Simulation summary

We ran r2SCAN+rVV10 on the reaction C6H15OSi* + H2 → C6H16OSi + H* at a full inhibitor layer of butyl(dimethylamino)dimethylsilane (bound by SiMe2(nBu)(NMe2) + H* → SiC6H15* + C2H7N; 2.7 per nm²) on amorphous Al2O3 with 7.2 OH per nm² (1.11 nm² cell) (remark: one patch of a glass that a learned potential made; the slab has a lower form) and found that its Bader charge of the reacting Al atom at the transition state is 2.58 e and its Bader charge of the reacting O atom at the transition state is -1.53 e.